* Mo3Cr (space group P4/nmm), (110) surface: r²SCAN specific surface energy 2.81 J m⁻²
* (1 0 1) Cu2AgSbS4 surface (space group I-42m): r2SCAN+rVV10 specific surface energy 0.51 J m⁻²
* Fe2IrPd (space group R-3m), (0001) surface: r²SCAN specific surface energy 1.78 J m⁻²
* Sc-Hg-Al compound ScHgAl (space group F-43m), (3 3 1) face: r²SCAN (remark: may be polar) specific surface energy 1.36 J m⁻²